| Formula | Symmetry | Case | Functional | Remark | Result |
|---|---|---|---|---|---|
| Si–Ge bond cleavage in SiH2(OH)-GeH3 (a cluster model of SiGe) by HF2⁻ in aqueous solution | - | 3 added explicit waters, c(etchant) = 1 mol/L, along the associative path | ωB97M-V/SMD//B3LYP-D4 | this method missed its lab check; ωB97M-V's barriers for Ge and SiGe are far above those from measured etch rates | gas-phase ΔE_el part of the activation Gibbs energy at 25 °C -29.3 kJ/mol; contribution of implicit solvation to the free energy of activation at 25 °C 30.0 kJ/mol; ΔZPE‡ at 25 °C -0.3 kJ/mol; thermal enthalpy contribution to the Gibbs free energy of activation at 25 °C 0.3 kJ/mol; entropic component of the activation free energy (−TΔS, 25 °C) 49.6 kJ/mol |
| HfO2 with the monoclinic P21/c structure, Sc acceptors on 6.25% of the cation sublattice, O-site vacancies (1.56%) providing charge compensation | - | film constrained in plane to the (001) net of the polar phase, biaxially strained by +1%, own lowest-energy orientation, alloy modeled by one Hf30Sc2O63 SQS | r2SCAN+rVV10 | - | effective coordination number of scandium 6.2; mean interatomic distance from Sc to its bonded neighbors 2.135 angstrom; effective coordination number of hafnium 6.7; mean interatomic distance from Hf to its bonded neighbors 2.130 angstrom; effective coordination number of oxygen 3.4; mean interatomic distance from O to its bonded neighbors 2.131 angstrom |
| rhombohedral lanthanum aluminate | - | magnesium replacing aluminum, lowest-energy structure taken separately for each charge | DD-r2SCAN | rough, as the host's stress is far from linear; not checked against measurements | ΔV_rel (q = -1, E_F = E_V) 7.1 Å^3; relaxation volume of the defect with charge -1, electron chemical potential at the CBM 8.4 Å^3; biaxial strain coefficient of the formation energy ((001) plane, tensile strain positive) in charge state -1, Fermi energy at the valence-band maximum -154 meV/%; rate of change of formation energy with axial tensile strain, stress applied along [100] only, charge -1, electron chemical potential at the valence band maximum -36 meV/% |
| monoclinic HfO2 | P21/c | Sn on Hf's site next to a vacancy of O, charge -1, spin 1/2, on the O site with 3 Hf at a mean 2.08 Å, about C1 symmetry, nucleus: Sn with 3 O at 2.12 to 2.44 Å, part of the defect and with the most spin | PBEsol on HSE06 geometries | - | ∫(ρ↑ − ρ↓) dV over the atom's Voronoi cell 0.347 electrons |
| gas-phase dissociative attachment (e + GaCl2(OCH2CF3) → OCH2CF3⁻ + GaCl2) | - | - | B2GP-PLYP-D3(BJ)//ωB97X-D3(BJ) | not checked against measurements | 0 K thermochemical threshold energy 1.37 eV |
| SnO2 (tetragonal, P42/mnm) with 3.12% Br occupancy of the O site (1.7×10²¹ cm⁻³) | - | periodic array of neutral dopants, at the undoped r2SCAN lattice, site symmetry m, no spin-orbit coupling | HSE06 on r2SCAN geometries | not checked against measurements; another form is close in energy, and other methods may prefer it | free-electron-to-donor ratio n/N_D 1 |
| aluminum nitride | - | antimony replacing aluminum, direction-averaged, q = +2, n_def = 1e20 cm⁻³, carrier-phonon scattering not included | PBEsol (partly with r2SCAN force constants) + T-matrix and Boltzmann transport | the same calculation in r2SCAN missed its lab check on dopants that give free carriers; the defect's scattering is probably a little low | lattice thermal conductivity reduction at 300 K 63 %; defect-induced thermal resistivity at 300 K 5.4 m K/kW |
| Si–Si bond oxidation in SiH2(OH)-SiH3 (Si cluster model) by aqueous HO2⁻ | - | stepwise oxidative pathway, 1 M etchant, 3 added explicit waters | PBE0-D3(BJ)/SMD//B3LYP-D4 | this method missed its lab check; the change with temperature is unreliable | decadic logarithm of the Eyring–Polanyi rate per bond in s⁻¹ at 80 °C with etchant at 1 mol dm⁻³ 7.7 |
| polar o-Hf0.5Zr0.5O2 with 6.25% of the cations replaced by Eu and 1.56% of the O sites left vacant as compensation | - | stress-free, Hf15Zr15Eu2O63 SQS supercell, one configuration | DFT (LDA) | not checked against measurements | unit-cell parameter a 5.215 angstrom; cell parameter b 5.016 angstrom; unit-cell parameter c 5.046 angstrom |
| SnCl4 adsorbate on a fluorinated α-Al2O3(0001) slab, 15.3 bridging F atoms/nm² | - | not dissociated, surface concentration 0.73E14 cm-2 | r2SCAN+rVV10 | - | Q_Bader(adsorbate), net 0.03 e; adsorption-induced vacuum level shift 0.04 eV |
| substitutional defect Sb_Mo in an unsupported 2H-MoSe2 sheet one monolayer thick | - | - | DFT-HSE06 | a lower bound, as the guest's own compounds aren't counted; not checked against measurements | neutral-state formation energy at Mo-rich chemical potentials, with solid antimony as the Sb source 5.12 eV; neutral-state formation energy at Se-rich chemical potentials, with solid antimony as the Sb source 2.81 eV |
| gaseous Mn(OAc)⁻ | - | anion of: (acetato)manganese | ωB97M-V//ωB97X-D3(BJ) | - | multiplicity of the electronic ground state 6 |
| Ru (0001), bare | - | reaction [C4H7O]* + Hf(NEtMe)4 → NEtMe* + [C4H7O]Hf(NEtMe)3* (Hf(NEtMe)4 = tetrakis(ethylmethylamido)hafnium) at a full inhibitor layer of butanal (bound by butanal → C4H7O* + ½ H2; 3.8 per nm²), less one molecule per cell,, 10 Pa gas pressure, 1.57 nm² cell | transition-state theory on optB88-vdW//r2SCAN+rVV10 | not checked against measurements; with estimated vibrations | log10 of the surface reaction rate constant relative to the adsorbed state, k in s⁻¹, T = 250 °C 0.0 |
| the gas-phase reaction GeMe(OMe)3 → GeMe(OMe)2 + OMe | - | - | a collision-limit estimate on PBE0-D3(BJ) | not checked against measurements | log10 of the upper limit to the high-pressure-limit rate constant (s⁻¹) at 200 °C -20.6; log10 of the upper limit to the high-pressure-limit rate constant (s⁻¹) at 300 °C -13.6; log10 of the upper limit to the high-pressure-limit rate constant (s⁻¹) at 400 °C -8.7 |
| pristine MgO(100) | - | O atom (bonded to H and C, and to Mg of the surface; donating an H bond to O) of intact adsorbed MeOH, coverage 0.71 × 10¹⁴ cm⁻² | PBEsol ΔSCF on r2SCAN+rVV10 geometries | not checked against measurements | O 1s core-electron binding energy shift (ΔCEBE) relative to O bonded to H and C in an isolated methanol molecule -1.68 eV |
| reaction Mo(PhMe)* → Mo* + PhMe* on Mo(110) | - | - | RPBE//rev-vdW-DF2 | - | reaction barrier measured from the adsorbed reactant 0.31 eV |